Formula	Symmetry	Method	Result
Ca$_3$Au$_4$Sn$_2$	C2/m, #12	r2SCAN meta-GGA	3d-projected local density of states at the Fermi level per eV per calcium atom 0.35; 5d-projected local density of states at the Fermi level per eV per gold atom 0.079; 5s-projected local density of states at the Fermi level per eV per tin atom 0.035; 5p-projected local density of states at the Fermi level per eV per tin atom 0.62
TaV$_2$Mo$_2$	R-3m, #166	r2SCAN meta-GGA	K$_0$ 224 GPa
AgPdSe$_4$	P2/m, #10	r2SCAN meta-GGA	mean atoms-in-molecules (AIM) charge on Ag 0.39 e; mean atoms-in-molecules (AIM) charge on Pd 0.28 e; mean atoms-in-molecules (AIM) charge on Se -0.17 e
RbBiMnF$_6$	P312, #149	r2SCAN+U	abs(m$_{spin}$) on Mn (SOC) 4.27 μB; total m$_s$ (with SOC) 5.00 μB per formula unit
Ti$_2$GaAl$_3$	Cmmm, #65	r2SCAN meta-GGA	stiffness coefficient c$_{44}$ 101 GPa; stiffness coefficient c$_{55}$ 100 GPa; stiffness coefficient c$_{66}$ 87.5 GPa
Y$_5$Se$_5$S$_2$	C2/m, #12	r2SCAN+rVV10	ħω_p (intraband, unscreened) 2.06 eV; minimum unscreened plasma energy over polarizations 1.03 eV; energy of the lowest plasmon mode 17.72 eV; solar absorptance of an opaque sample 77 %; daylight transmittance of a 10 nm film 86 %; spectral width of the indefinite-permittivity range 0.49 eV
FeSi3	P21/m	r2SCAN meta-GGA	ħω_p (intraband, unscreened) 1.68 eV; minimum unscreened plasma energy over polarizations 1.07 eV; energy of the lowest plasmon mode 20.90 eV; solar absorptance of an opaque sample 51 %; daylight transmittance of a 10 nm film 22 %; spectral width of the indefinite-permittivity range 0.00 eV
Sc$_2$Ir$_5$GeB$_2$	P4/mbm, #127	r2SCAN meta-GGA	Sc 3d electron count per atom (filled states) 1.8; occupied Sc 3d band centre relative to E$_F$ -3.36 eV; Ir 5d electron count per atom (filled states) 7.9; occupied Ir 5d band centre relative to E$_F$ -3.82 eV; Ge 4s electron count per atom (filled states) 1.4; occupied Ge 4s band centre relative to E$_F$ -10.38 eV
BaSr$_2$Y$_6$O$_{12}$	P-6, #174	HSE06 hybrid DFT	computed E$_g$ 4.43 eV
K$_2$ZnGeF$_6$	R-3, #148	r2SCAN meta-GGA	m$_h$ (∥ ab) 1.1 m₀; hole eff. mass (c direction) 1.2 m₀
C$_{16}$H$_{15}$FN$_2$O$_4$	P-1, #2	r2SCAN+rVV10	m$_e$* (9° from [011]) 15 m₀
NiSc$_7$I$_{12}$	R-3, #148	r2SCAN+rVV10	energy separation to the next valence band of the same spin 0.43 eV
AuS$_2$O$_6$F$_2$	P-1, #2	r2SCAN+rVV10	stiffness coefficient c$_{45}$ 4.7 GPa; stiffness coefficient c$_{46}$ -1.5 GPa; stiffness coefficient c$_{56}$ 4.4 GPa
Cd$_2$CoBr$_6$	P-31m, #162	HSE06 hybrid DFT	computed min. direct gap 3.60 eV
LaCuP	P-6m2, #187	r2SCAN meta-GGA	daylight transmittance of a 10 nm film 30 %; spectral width of the indefinite-permittivity range 0.00 eV; ⟨ε$_2$^inter⟩ (800–2500 nm) 7.4
La3ScTe6	Pnnm	r2SCAN+rVV10	electron band mass 0.42 m₀